DFT results

DFT-PBEsol run on tetragonal Ru3MoSi2 in P4/mmm, no. 123 finished: formation energy = -0.51 eV per atom
DFT-HSE06 run on triclinic AlInAu2S2Se2 in P1, no. 1 finished: computed smallest direct gap = 2.778 eV
DFT (LDA) run on orthorhombic RhIrLa in Imma, no. 74 finished: volume = 18.0 Å³ per atom
DD-r²SCANH+SOC run on tetragonal CuRbCs4O2Te in P4/mmm, no. 123 finished: computed smallest direct gap = 3.137 eV
PET-OMat-S+D3(BJ) (machine-learned potential) run on rhombohedral Bi4Rh4SeS3 in R3, no. 146 finished: transverse speed of sound in a polycrystal = 2.392 km/s, elastic Debye temperature = 294.4 K
DFT-r2SCAN run on Cs2TaOBrF4 in I4mm finished: formation energy = -3.05 eV per atom
AM05 run on HfZr3C in Pm-3m finished: density of states within about 0.2 eV of the Fermi level = 1.181 states/eV per atom
DFT-HSE06 run on BeCdGe2As4 in I-4, +2% uniaxial strain along [001] finished: lattice constant a = 5.625 Å, lattice constant c = 11.43 Å, density = 5.202 g/cm³, mean distance to the nearest neighbour = 2.377 Å, shortest distance from Ge to its first shell of neighbours = 2.444 Å, longest distance from Ge to its first shell of neighbours = 2.472 Å
OFR2 run on orthorhombic strontium peroxide in Cmcm, no. 63 finished: computed smallest direct gap = 2.817 eV
PBEsol+SOC run on trigonal Ag2SrTe2 in P-3m1, no. 164 finished: hole mass (harmonic mean over directions) = 0.135 m_e
DFT-r2SCAN run on matlockite-type BaFCl in P4/nmm, +1.2% shear strain between [001] and [110] finished: static dielectric constant = 8.3
DFT-r2SCAN run on trigonal Ga2SrGe2O8 in P-3, no. 147 finished: formation energy = -2.18 eV per atom